First-principles data

Li2MgSiTe3Se (Pc) by DFT (r2SCAN) => mass density 3.78 g/cm^3, formation energy with respect to competing phases 10 meV/atom, crystal binding energy relative to isolated atoms 3.21 eV atom⁻¹
Zr5Ge2Si (I4/mcm) by DFT (r2SCAN) => mass density 6.75 g/cm^3, formation energy with respect to competing phases 36 meV/atom, crystal binding energy relative to isolated atoms 5.95 eV atom⁻¹, density of states at the Fermi level 0.52 per eV per atom
ZrTc4Ge2 (Cmmm) by DFT (r2SCAN) => mass density 9.23 g/cm^3, formation energy with respect to competing phases 81 meV/atom, crystal binding energy relative to isolated atoms 5.81 eV atom⁻¹, density of states at the Fermi level 0.56 per eV per atom
Hf15Pb6C10 (P-3m1) by DFT (r2SCAN) => mass density 12.91 g/cm^3, formation energy with respect to competing phases 14 meV/atom, crystal binding energy relative to isolated atoms 6.91 eV atom⁻¹, density of states at the Fermi level 0.31 per eV per atom
BiCuOS (P4/nmm) by r²SCAN+D4 => mass density 8.41 g/cm^3, formation energy with respect to competing phases -30 meV/atom
Ca2IrSi (R3m) by r²SCAN+rVV10 => mass density 4.54 g/cm^3, formation energy with respect to competing phases 61 meV/atom, crystal binding energy relative to isolated atoms 4.85 eV atom⁻¹, density of states at the Fermi level 0.75 per eV per atom
AgSbS2 (Pnma) by r²SCAN+D4 => mass density 5.22 g/cm^3, formation energy with respect to competing phases 15 meV/atom; vs expt.: AgSbS2 (miargyrite, C2/c): density 5.25 g/cm³ (specific gravity of mineral)
lithium cyanate (R3m) by DFT (r2SCAN) => mass density 1.89 g/cm^3, formation energy with respect to competing phases 104 meV/atom, crystal binding energy relative to isolated atoms 5.28 eV atom⁻¹